First-principles data

Crystal & Space group & Case & Theory & Surface formation energy [J/m²] \\
\hline
orthorhombic AgCu$_{2}$GaS$_{4}$ & Pmn2$_{1}$ & (110) surface, slab thickness = 9.7 Å & r2SCAN meta-GGA & 0.36 \\